Computed values

crystal	symmetry	system	theory	remark	result
tantalum nitride	C2/m, monoclinic	-	DFT (r2SCAN)	-	magnetization M 0.0 μB per atom
Sr3MgCdAs2Se2	P2/m, monoclinic	-	r2SCAN+rVV10	-	bulk modulus K 51 GPa
Hf3N (hafnium nitride)	P6_322, hexagonal	-	DFT (r2SCAN)	-	E_f -1.1 eV per atom
NaTcO3	P21/m	(12-1) surface	DFT (r2SCAN)	-	surface energy σ 0.7 J m⁻²
Li6Ca2Ir6As7 (lithium calcium iridium arsenide)	P-6, hexagonal	-	r2SCAN+rVV10	-	magnetization M 0.0 μB per atom
Ti2Ta2O9 (titanium tantalum oxide)	C2/c, monoclinic	(111)-oriented surface	DFT (r2SCAN)	-	ionisation energy 7.2 eV
Na3TaSe4 (sodium tantalum selenide)	I-43m, cubic	element: Na, temperature: 600, vacancies: 2	PET-MAD corrected by r2SCAN+rVV10, by classical dynamics	-	log₁₀ D_tr of Na (or upper bound) at 600 K for a vacancy fraction of 2% on its sublattice (classical MD, DFT-corrected potential) -5.62 cm²/s; logarithm of the sodium ion conductivity (or its upper limit) at 600 K with 2% vacancies on the sodium sublattice -0.51 log₁₀ of S/cm
RbZn3GaS5 (rubidium zinc gallium sulfide)	C2/c, monoclinic	P_S	r2SCAN, against HSE06's band edges	-	energy of the defect's acceptor level (E_VBM = 0) 1.31 eV; deepest defect level measured from the nearest band edge 1.31 eV; classical carrier capture barrier ΔE_b 1.96 eV
In3AlAs4	P-43m	(310) surface	r2SCAN+rVV10	perhaps lowered by a distortion	surface energy σ 0.9 J m⁻²
Ta10NbPd	P4/mmm	-	DFT (r2SCAN)	-	line resistivity at 8 nm linewidth and 300 K (square cross-section, r2SCAN) 27.6 μΩ cm
Cs4AuI3 (cesium gold iodide)	Im-3m, cubic	-	r2SCAN+rVV10	-	m*_DOS,e 1.49 m_e; hole DOS mass 2.78 m_e; smallest splitting between the lowest and next conduction bands near the conduction band minimum 0.90 eV; electron effective mass in the lightest direction 0.43 m_e; electron effective mass in the heaviest direction 0.43 m_e; absolute CBM offset between spin channels 0.00 eV
Ba2Zr2O5 (barium zirconium oxide)	P4/mmm, tetragonal	V_O (q = 0), O-rich regime	DFT (r2SCAN)	-	energy of formation 6.3 eV
CsTa3O6 (cesium tantalum oxide)	R-3, rhombohedral	-	hybrid DFT (HSE06)	-	computed energy band gap 1.0 eV
Be2GeSiP4	I-42m	-	HSE06 with spin-orbit coupling	-	difference between the direct and fundamental band gaps (HSE06+SOC) 0.62 eV; E_g(HSE06) − E_g(HSE06+SOC) 0.02 eV
delafossite LaCuO2(01-12)	R-3m, rhombohedral	against: GaAs	HSE06, as a correction to r2SCAN+rVV10	-	ionization potential from the HSE06 hybrid functional 5.25 eV; electron affinity χ calculated with HSE06 1.36 eV
Ru2GaAs (ruthenium gallium arsenide)	P2_1, monoclinic	(100)-oriented surface	the study of adsorption in HSE06 (starting from r2SCAN+rVV10's structures)	-	energy of carbon adsorption with the Heyd–Scuseria–Ernzerhof (HSE06) functional 2.88 eV
HfFeAs	Pnma	-	DFT (r2SCAN)	-	ρ 11.04 g cm⁻³; ΔE vs. competing phases 103 meV per atom; cohesive energy E_c 5.30 eV per atom; DOS at E_F 0.39 per eV per atom
Ba2Ca3Si2N6	C2/m, monoclinic	-	DFT (r2SCAN)	-	computed minimum direct band gap 2.17 eV
AlGeSe	R-3m, rhombohedral	-	hybrid DFT (HSE06)	-	computed energy band gap 1.4 eV
CaYGaGeO6	P2_1, monoclinic	-	r2SCAN+rVV10	-	average volume per atom 11 Å3/atom
Sr2LaCuNi2Mo2O12	P21	-	r2SCAN+U	-	ρ 5.90 g cm⁻³; ΔE vs. competing phases 119 meV per atom
HfNb3Se2	Cm	-	r2SCAN+rVV10	-	E_f -0.7 eV per atom
LiPbZnTaO6	R3	-	hybrid DFT (HSE06)	-	computed energy band gap 3.5 eV
ordered Cd0.25Zn0.75S	Pmn2_1, orthorhombic	P_S	r2SCAN+rVV10, against HSE06's band edges	-	energy of the defect's acceptor level (E_VBM = 0) 0.99 eV; deepest defect level measured from the nearest band edge 0.99 eV; E_peak of the acceptor emission 1.71 eV; classical carrier capture barrier ΔE_b 2.07 eV
Ge2TeI2	R-3m	-	hybrid DFT (HSE06)	-	computed minimum direct band gap 1.65 eV
Gd2TiO5 (gadolinium titanium oxide)	P2_1/c, monoclinic	-	hybrid DFT (HSE06)	-	optical permittivity ε_opt 3.78; frequency of the lowest-lying optic mode at the zone centre 58 cm-1; highest zone-centre phonon wavenumber with the longitudinal-optical (LO) correction 863 cm-1
Ga5V4O16(AsO4)·H2O	P1, triclinic	-	DFT (r2SCAN)	-	average volume per atom 17 Å3/atom
Sn2NbVB4O6N4	P312	(2-1-13) surface	DFT (r2SCAN)	-	surface energy σ 1.2 J m⁻²
Sr2PtGeO6	R-3	-	hybrid DFT (HSE06)	-	computed energy band gap 1.8 eV
Mg3Pt3Au2B (magnesium platinum gold boride)	P-62m, hexagonal	(11-20)-oriented surface	DFT (r2SCAN)	-	surface energy σ 1.3 J m⁻²
SrMgSiO4	Pnma, orthorhombic	-	an estimate of Ce³⁺'s light (r2SCAN+U ΔSCF and a learned potential's force constants)	-	Ce(III) luminescence Stokes shift (est.) 0.33 eV; estimated spectral width of each of the two luminescence bands of trivalent cerium at 300 K 243 meV
orthorhombic tantalum(V) nitride	-	-	hybrid DFT (HSE06)	-	computed energy band gap 2.3 eV